Simulation summary

Within DFT (r2SCAN), an O atom (bonded to 2 Ga at 1.82 to 1.85 Å) in amorphous InGaZnO₄ quenched at 270 K/ps (quenched sample no. 6, free of defects) (remark: such values missed their lab check; a learned potential made the glass; the sign means little, as η is near 1) is found to have a ¹⁷O quadrupolar coupling constant C_Q of 4.62 MHz and an asymmetry η_Q of the quadrupole coupling tensor of 1.